{"compound": "CCN adsorbed on Al/Ni-terminated NiAl(110)", "method": "r2SCAN+rVV10//rev-vdW-DF2", "remark": "the same calculation in rev-vdW-DF2 missed its lab check", "formation energy taking CH4(g), NH3(g) and H2(g) as reference states [eV]": 4.93}
{"compound": "the reaction Ir(CH2CHCHCH2)(Cp)* + O* → Ir(CH2CHCHCH2)* + cyclo[CH(O)CHCHCHCH]* on Ir(211)", "method": "RPBE//rev-vdW-DF2", "remark": "this method puts whole depositions too far uphill", "reaction energy at infinite separation of the adsorbed species [eV]": -1.24}
{"compound": "α-cristobalite SiO2(101) with 4.9 single silanols per nm²", "system": "surface O atom (bonded to Si, and to Hf of the adsorbate; 0.2 Å below the adsorbate-free surface's top heavy atom) beside the adsorbed product of the step O-Hf(C5H5)(NMe2)2* + O3 → O-Hf(C5H5)(NMe2)(NMeCH2-OOOH)* (earlier: HfCp(NMe2)3 binds at O-H and loses NMe2 as HNMe2), coverage 0.61 per nm²", "method": "HSE06 ΔSCF on r2SCAN+rVV10 geometries", "remark": "its lab check passed, but had no case like this; the product may have lower forms", "O 1s BE (vs. E_vac of the adsorbate-free surface, one-point calibration to experiment) [eV]": 536.64, "O 1s relative binding energy (substrate line set to zero) [eV]": -1.31}
{"compound": "amorphous 2:1:1 indium-gallium-zinc oxide", "system": "Ga atom (bonded to 4 O at 1.85 to 2.00 Å), defect-free, melt-quenched sample 6", "method": "r2SCAN", "remark": "such values missed their lab check; a learned potential made the glass", "quadrupole interaction constant C_Q of the ⁷¹Ga nucleus [MHz]": 21.6, "η_Q": 0.70}